Simulation summary

According to rev-vdW-DF2//r²SCAN+rVV10, the reaction O-Hf(C5H5)(NMe2)2* + O3 → O-Hf(NMe2)2(C5H5O3)* (oxidant's insertion; following O-H* + HfCp(NMe2)3 → O-Hf(C5H5)(NMe2)2* + HNMe2; the grafted Hf is bonded to one O of the surface) on α-cristobalite SiO2(101) with 4.9 single silanols per nm² (1.63 nm² cell) (remark: not checked against measurements; an electron probably moves on adsorption; its electronic state is in doubt; the surface has already gained unpaired spins) has an E_ads before reaction (negative = bound) of -0.58 eV. According to HSE06-D3(BJ)//r²SCAN+rVV10, the etch step Cl(g) → Cl (on the site's own Si), with the surface's Ge-Si (the named bond) parted (the first reaction of Cl• near the Si-Ge back bond of (*Ge)(*Si)SiCl2; once the site has reacted with 1 Cl2; Ge in place of one of the site's Si neighbours) on silicon (100)-(2×1) with a single chlorine on each dimer atom (1.18 nm² surface cell) (remark: not checked against measurements; includes the strain of a crowded layer; without the halogen atom's spin-orbit coupling) has an E_ads before reaction (negative = bound) of -0.33 eV.